[DFT (PBEsol)] Pd9NiIn2 in P4/mmm, Cu substituting for Pd (site 3 of 4), 1 in 18: substitution energy E_sub = 0.24 eV
[rMS-RPBEl] Ir1 Nb4 Pd3 Si4 in Pm, #6, Ge dopant on a Si site (Ge_Si) (site 4 of 4), 1 out of 8 (remark: doubtful: it includes the strain energy of another functional's geometry): substitution energy E_sub = 0.64 eV
[DFT (r2SCAN)] Pb2 S2 Se1 Sn1 in Pm, #6, P dopant on a S site (P_S) (site 4 of 4), 1 out of 8: substitution energy E_sub = 1.59 eV
[PET-OMat-S (machine-learned potential)] cotunnite HfO₂, In dopant on a Hf site (In_Hf), 1 out of 8: substitution energy E_sub = 7.70 eV
[r²SCAN+rVV10] Bi1 Nb1 O4 in P-1, #2, Si dopant on a Bi site (Si_Bi) (6-fold site), 1 out of 4 (remark: doubtful: it includes the strain energy of another functional's geometry): substitution energy E_sub = -0.70 eV
[MACE-MPA-0 (machine-learned potential)] ordered InAs₀.₈₇₅Sb₀.₁₂₅ in P-4m2, #115, Ti dopant on an In site (Ti_In) (next to 3 As and 1 Sb), 1 out of 16: substitution energy E_sub = 0.31 eV
[DFT (PBEsol)] In6 Pd4 Sr1 in I-42m, #121, Zn dopant on a Pd site (Zn_Pd), 1 out of 12: substitution energy E_sub = 0.85 eV
[r²SCAN+SOC] ZrTi6Sb6 in P6/mmm, Hf substituting for Ti, 1 in 12 (remark: doubtful: it includes the strain energy of another functional's geometry): substitution energy E_sub = 0.35 eV
[DFT (r2SCAN)] Pd1 Ta1 in P4/nmm, #129, Mn dopant on a Pd site (Mn_Pd), 1 out of 16: substitution energy E_sub = 1.60 eV
[r²SCAN+D3(BJ)] F5 K1 N2 O2 S1 in P2₁/m, #11, Se dopant on a S site (Se_S), 1 out of 4: substitution energy E_sub = 0.79 eV
[hybrid DFT (HSE06)] Br5 Li2 Mn1 in Cm, #8, Sn dopant on a Mn site (Sn_Mn), 1 out of 4 (remark: doubtful: it includes the strain energy of another functional's geometry): substitution energy E_sub = 0.68 eV
[DFT (PBEsol)] Al3 Ba1 Fe1 in Pm-3m, #221, Os dopant on a Fe site (Os_Fe), 1 out of 7: substitution energy E_sub = -0.44 eV
[TM] Hf1 O6 Pb1 Sc2 in R3, #146, Mg dopant on a Sc site (Mg_Sc) (site 2 of 2), 1 out of 8 (remark: doubtful: it includes the strain energy of another functional's geometry): substitution energy E_sub = 3.72 eV
[BLYP] Au2 Nb3 in I4/mmm, #139, Li dopant on an Au site (Li_Au), 1 out of 10 (remark: doubtful: it includes the strain energy of another functional's geometry): substitution energy E_sub = -0.06 eV
[hybrid DFT (HSE06)] monoclinic Ga2S3 in Cc, As substituting for S (site 1 of 3), 1 in 24: substitution energy E_sub = 1.99 eV
[rMS-RPBEl] Ti2Ni in Fd-3m, In substituting for Ti (6-fold site), 1 in 16 (remark: doubtful: it includes the strain energy of another functional's geometry): substitution energy E_sub = 0.45 eV
[DFT (PBEsol)] Sc6AlSn in P4/mmm, Cd substituting for Sn, 1 in 4: substitution energy E_sub = 1.21 eV
[DFT (PBEsol)] Ni2In3 in P-3m1, Na substituting for Ni, 1 in 12: substitution energy E_sub = 1.68 eV
[GAM] Ir1 Ru3 in P6₃/mmc, #194, Fe dopant on a Ru site (Fe_Ru), 1 out of 18 (remark: doubtful: it includes the strain energy of another functional's geometry): substitution energy E_sub = 0.32 eV
[WC] Ca1 Cu2 O3 in Pmmn, #59, Pd dopant on a Cu site (Pd_Cu), 1 out of 16 (remark: doubtful: it includes the strain energy of another functional's geometry): substitution energy E_sub = 0.43 eV
[DFT (PBEsol)] scheelite-type ScVO₄ in I4₁/a, #88, Cr dopant on a vanadium site (Cr_V), 1 out of 4: substitution energy E_sub = 2.40 eV
[hybrid DFT (HSE06)] Ga1 Zn1 Zr4 in I422, #97, Sn dopant on a Ga site (Sn_Ga), 1 out of 4: substitution energy E_sub = 0.09 eV
[hybrid DFT (HSE06)] Pd7SnP2Te2 in I4/mmm, As substituting for Te, 1 in 4: substitution energy E_sub = 0.64 eV
[DFT (PBEsol)] NiAl3 in Pnma, Mn substituting for Ni, 1 in 8: substitution energy E_sub = 1.09 eV
[DFT (PBEsol)] Co3N in P6322, B substituting for N, 1 in 6: substitution energy E_sub = 0.25 eV
[BEEF-vdW] Mg3 Pd4 Sb1 in R-3m, #166, Bi dopant on a Sb site (Bi_Sb), 1 out of 4 (remark: doubtful: it includes the strain energy of another functional's geometry): substitution energy E_sub = 0.66 eV
[r²SCAN+D3(BJ)-ATM] Bi3 S1 Te2 in P-3m1, #164, Ti dopant on a Bi site (Ti_Bi) (next to 3 Bi), 1 out of 18 (remark: doubtful: it includes the strain energy of another functional's geometry): substitution energy E_sub = 1.19 eV
[SevenNet-l3i5 (machine-learned potential)] C2 Hf1 N3 Ti4 in R3m, #160, S dopant on a C site (S_C) (next to 6 Ti), 1 out of 8: substitution energy E_sub = -0.58 eV
[BEEF-vdW] Al5 Ru6 Ta1 in C2/m, #12, Ni dopant on a Ru site (Ni_Ru) (next to 7 Al, 6 Ru and 1 Ta), 1 out of 18 (remark: doubtful: it includes the strain energy of another functional's geometry): substitution energy E_sub = -0.11 eV
[DFT (r2SCAN)] Ca1 O4 Sc2 in Cmcm, #63, Y dopant on a Ca site (Y_Ca), 1 out of 6: substitution energy E_sub = -0.34 eV
[PET-OMat-S (machine-learned potential)] Cu2 Se4 Sn1 Zn1 in I-42m, #121, Sb dopant on a Se site (Sb_Se), 1 out of 16: substitution energy E_sub = 1.28 eV
[hybrid DFT (HSE06)] Cd1 Ge1 Rb2 in Cmcm, #63, Si dopant on a Ge site (Si_Ge), 1 out of 8: substitution energy E_sub = 0.52 eV